Simulation summary

r2SCAN+rVV10 gives a free-standing (-101) film of 8 cation layers cut from monoclinic (P21/c) HfO2 (with 5 H2O taken up on each face per 35 Å² cell) (remark: not checked against measurements; some molecules are loosely bound and turn easily; sensitive to the arrangement of H) a vertical distance from cation layer 7 to cation layer 8, counted from the face where the vacuum level is higher of 1.878 Å.
r2SCAN+rVV10 predicts that a freestanding (-111)-oriented monoclinic Hf0.5Zr0.5O2 (P21/c) thin film with a thickness of 8 cation layers (Hf and Zr in alternate planes, with 4 × (O replaced by 2 F) on each face per 44 Å² cell) (remark: not checked against measurements) has a vertical distance from cation layer 7 to cation layer 8, counted from the face where the vacuum level is higher of 3.305 Å.
r2SCAN+rVV10 gives an isolated slab with 8 metal-atom layers built from bulk ferroelectric Pca21 ZrO2 in the (011) orientation (polar axis c, 1×2 cell, with 1 × (OH⁻ added on the positive face and H⁺ added on the negative face) per 76 Å² cell) (remark: not checked against measurements) a separation of cation layers 7 and 8 (layer 1 at the face with positive polarization charge) of 1.548 Å.